First-principles data

crystal, symmetry, case, method, remark, result
a-InGaO (In:Ga = 1:5), -, "O atom (bonded to 3 Ga; 3.42 Å from the defect) at interstitial H (charge -1; as a hydroxyl; nearest metals Ga at 2.3 Å, Ga at 2.5 Å, Ga at 2.6 Å, Ga at 2.7 Å and Ga at 2.9 Å)", HSE06 on r2SCAN geometries, "such values missed their lab check; a learned potential made the glass; metals trap two of the electrons, and in HSE06 such forms are almost never as stable as charge +1; includes a lasting rearrangement of the glass", nuclear quadrupole coupling constant C_Q of ¹⁷O 6.12 MHz
bond scission of adsorbed CCH₂CHCC that gives CCHCHCC* and H* on iridium (100), -, -, RPBE//rev-vdW-DF2, not checked against measurements, ΔE of reaction with adsorbates at infinite separation 0.00 eV
the reaction CH3CH2CH2CH2* → CH3CH2CH2CH* + H* on Si-terminated ZrSi2(021) (axes c < a < b), -, -, RPBE//rev-vdW-DF2, not checked against measurements, ΔE of reaction with adsorbates at infinite separation 0.35 eV
Sb2Te3, -, "recoiling Te atom, tetradymite structure, bonded to 6 Sb, 140-atom cell at 0 K, at r2SCAN+rVV10's lattice, kicked about 3° off [10-10], 36° from pointing at a bonded neighbour, on a line that passes 1.9 Å from the Sb atom 2.6 Å ahead, one trajectory after a recoil of 10.9 eV", RPBE on r2SCAN geometries, not checked against measurements, "highest potential energy of any trajectory frame, referenced to the ideal crystal 7.80 eV"
polar Pca2₁ phase of HfO₂ with 6.25 cat.% Nd and compensating vacancies on 1.56% of O sites, -, "clamped to the polar phase's (111) plane at +2% biaxial strain, in its own lowest orientation, one quasi-random Hf30Nd2O63 cell", DFT (r2SCAN), not checked against measurements, shortest lattice parameter of the pseudocubic cell 5.100 Å; middle pseudocubic lattice parameter 5.129 Å; longest pseudocubic lattice constant 5.321 Å
reaction Si2Cl6* → 2 SiCl3* on Ni-terminated δ-Ni2Si(100) (axes b < a < c) precovered with 3.8 Cl per nm², -, 1.05 nm² cell, r2SCAN+rVV10//rev-vdW-DF2, "the same calculation in rev-vdW-DF2 missed its lab check on clean surfaces' barriers; the layer rearranges into a higher form than its reference, and a lower one may exist; the barrier may be too high, as the path starts above the reactants' lowest state; the surface itself rearranges; only an estimate, as no saddle converged", barrier height from the adsorbed reactant to the transition state 0.51 eV
Ge dangling bond (backed by two Ge and one Si) with added OH near the interface of SiO2 on relaxed Si0.25Ge0.75(001), -, 0.5 Å into the Si0.25Ge0.75 from interface 2, TASK, one site in one model; a metastable level in HSE06; a lower structure may be missing; the passivant doesn't stay bonded at the defect; the defect moves or rebonds away from this site; its rebonding leaves an atom further out short of a bond; its depth differs with its charge; the same calculation in HSE06 missed its lab check, defect transition level (-1/-2) above EV of Si₀.₂₅Ge₀.₇₅ 0.56 eV
Zr(cyclo[CCHCHCHCH])CpCl2 adsorbed on Al-terminated D023-ZrAl3(110), -, -, RPBE//rev-vdW-DF2, the same calculation in rev-vdW-DF2 missed its lab check, "formation energy relative to Zr(s), CH₄(g), HCl(g) and H₂(g) 8.88 eV"
"BaTiO₃ (perovskite, 8 f.u. cell, 2 Y in place of Ba, 2 Al in place of Ti)", -, "one quasi-random cell, stress-free, space group Cm, pseudocubic axes a ≤ b ≤ c", PBEsol on r2SCAN+rVV10 geometries, not checked against measurements, "mean Born effective charge Z*aa of Y 3.98 e; mean yttrium dynamical effective charge along the b axis 3.98 e; avg. Y Born effective charge (BEC, cc component) 3.93 e; mean Born effective charge Z*aa of Ba 2.82 e; mean barium dynamical effective charge along the b axis 2.82 e; avg. Ba Born effective charge (BEC, cc component) 2.84 e"
the reaction Al(acac)(CH3)2* → Al(acac)(CH3)* + CH3* on Al/Cu-terminated η2-CuAl(001) (axes b < c < a), -, acac: acetylacetonate, harmonic transition-state theory on rev-vdW-DF2, this method missed its lab check on barriers, lg(k_fwd/s⁻¹) at 200 °C 8.6; lg(k_fwd/s⁻¹) at 300 °C 9.2; lg(k_fwd/s⁻¹) at 400 °C 9.7; base-10 logarithm of the per-site reverse rate constant in s⁻¹ at 300 °C and unit coverages 4.0; log10 of the reaction probability per incident gas molecule at 300 °C 0.0
"initially bare α-Al2O3(1-102), after replacing 4.1 O per nm² by S", -, 1.22 nm² cell, HSE06//r2SCAN+rVV10, -, E_VBM − E_vac for the upper half of the slab -7.34 eV; conduction band edge of the slab's upper half on the absolute (vacuum) scale -2.58 eV
monoclinic HfO2, P21/c, "Ca on Hf's site next to Ti on Hf's site, charge -1, spin 1/2, about C1 symmetry, nucleus: Ca with 7 O at 2.19 to 2.53 Å, part of the defect, 4.51 Å from the atom with the most spin", r2SCAN on HSE06 geometries, this charge is never the stable one, CQ(⁴³Ca) -5.00 MHz; N↑ − N↓ in the atom's Voronoi cell 0.007 electrons
a-GaZnO (Ga:Zn = 5:1), -, "O atom (of a hydroxyl; neighbours Ga at 1.84 Å (which has 4 O), Ga at 1.95 Å (5 O); H at 0.977 Å; 0.98 Å from the defect) at interstitial H (charge +1; as a hydroxyl; nearest metals Ga at 2.4 Å, Ga at 2.4 Å, Ga at 2.8 Å, Zn at 2.9 Å and Ga at 3.0 Å)", r2SCAN with a full core hole, such values missed their lab check; a learned potential made the glass, O K-edge onset energy relative to that of the same atom in the defect-free cell 3.07 eV; O K-edge absorption centroid shift relative to the same atom without the defect 1.27 eV
"SiCl₄/C₆H₆-covered tetragonal MoSi₂(112) (Si-terminated, 1.8 C₆H₆/nm²)", -, 1.65 nm² cell, optB88-vdW//rev-vdW-DF2, the same calculation in rev-vdW-DF2 missed its lab check on clean surfaces, Ead (negative = bound) -0.72 eV
Ru2Al3, I4/mmm, "randomly placed interstitial N atoms, 6.0 per 100 lattice sites", r2SCAN on PBEsol geometries, -, N(EF) 0.13 states/(eV atom)
formation of [Ag(C₃H₂O₄)(OH)]²⁻ from [Ag(C₃H₂O₄)(H₂O)₂]⁻ in water with release of H₂O and H⁺, -, "ligand, in any protonation state: malonate", r2SCAN-D4/SMD//B3LYP-D4 with no outer waters and a literature proton hydration energy, the same calculation in ωB97M-V/SMD missed its lab check; the method's mean absolute error on like measurements is 4.0 log units, "dissociation constant (pKa, 25 °C) 11.0"
GaAs (F-43m) with Cl replacing 3.12% of the As atoms (6.9×10²⁰ cm⁻³), -, "periodic array of neutral dopants, at the undoped r2SCAN lattice, site symmetry mm2, no spin-orbit coupling", LAK on r2SCAN geometries, not checked against measurements, "doping-induced shift of the lowest level of the split conduction band edge 0.025 eV; spectral weight of the lowest CBM-derived level 75 %; doping-induced energy shift of the second level from the bottom of the split CB edge manifold 0.164 eV; spectral weight (split conduction band edge, 2nd-lowest level) 7 %"
interstitial O at the interfaces of SiO₂ on both polar surfaces of Al₀.₂₅Ga₀.₇₅N, -, "2.4 Å into the Al0.25Ga0.75N from interface 2, the N face, (000-1), of Al0.25Ga0.75N against SiO2, bonded to 2 Al + 2 Ga at charge +2, bonded to 2 Al + 1 Ga at charge -2", hybrid DFT (HSE06), one site in one model; a metastable level; this method missed its lab check, "defect transition level (0/-1) above EV of Al₀.₂₅Ga₀.₇₅N 2.99 eV; trap level (0/-1) below EC of Al₀.₂₅Ga₀.₇₅N 0.73 eV; trap energy ET − EV for the 0/-1 transition, with respect to the a-SiO₂ valence band 3.89 eV; E_CBM(a-SiO₂) − ε(0/-1) 3.58 eV"
a-InGaO (In:Ga = 1:2), -, "Ga atom (bonded to 5 O; 3.30 Å from the defect) at an O vacancy with one H 3.6 Å away (charge -1; as H on metal; the missing O was bonded to 1 In and 2 Ga; the metals nearest to the vacant site are In at 1.5 Å, Ga at 1.7 Å, In at 2.5 Å, Ga at 3.0 Å and Ga at 3.3 Å)", LAK on r2SCAN geometries, "such values missed their lab check; a learned potential made the glass; metals trap two of the electrons, and in HSE06 such forms are almost never as stable as charge +1", gallium-71 quadrupolar coupling C_Q 9.1 MHz
SiH₂I₂* dissociating to SiHI₂* + H* on Co/Si-terminated CoSi(100) at 0.6 iPr-dad/nm², -, "1.56 nm² cell, iPr-dad: 1,4-diisopropyl-1,4-diazabutadiene", rev-vdW-DF2, this method missed its lab check on clean surfaces' barriers; the clean surface's value is doubtful; the clean surface's cell may differ in width, "transition-state destabilization relative to the clean surface, both energies referenced to the gas (positive = less stable) -0.47 eV"
[TeOF₄]²⁻ in aqueous solution, -, "square pyramidal, singlet", ωB97M-V/SMD//B3LYP-D4 with no outer waters, -, ε_HOMO -9.561 eV; LUMO energy (may be a diffuse state) 0.877 eV; solvation free energy (continuum model) -870.8 kJ/mol; dipole moment in the center-of-mass frame 6.03 D
"TiN/o-ZrO₂/TiN stack in short circuit ((001)-oriented Pca2_1 film, Ti-terminated (111) electrodes)", -, "8 cation planes thick, rock-salt TiN strained to fit the film, abrupt single-domain model, polarization counted from cubic fluorite, with 1/2 N added for each outermost cation at its top interface, at the top electrode", spin-polarized r2SCAN+rVV10 on geometries relaxed without spin, "the same calculation in r2SCAN+rVV10 missed its lab check; a band edge is near the Fermi level in r2SCAN+rVV10, so carriers may spill into the film; electrons in the film probably pin an interface's barrier; includes any change in the interface's bonding", n-type SBH difference between polarization states (away from minus toward the electrode) 0.41 eV
Sb_i in amorphous Ir₄₅Ta₅₅, -, "relaxed from the largest voids, mean over sites", PBEsol on r2SCAN geometries, not checked against measurements; a learned potential made the glass, "solution energy with bulk antimony as the reference state 0.61 eV; solution energy at the saddle point of the lowest-barrier hop, relative to bulk Sb 2.26 eV"
AlN(10-10) slab with a single H adsorbed on every top-layer N and a single NH₂ on every top-layer Al, -, "band of the N-H stretch of weakly hydrogen-bonded NH bonded to Al and Hf (one mode per cell) at the reacting site after the step N-H* + Hf(NEtMe)4 → N-Hf(NEtMe)3* + HNEtMe, 0.9 nm² cell", DFT-PBEsol, the product may have lower forms, average length of the stretching bonds 1.036 Å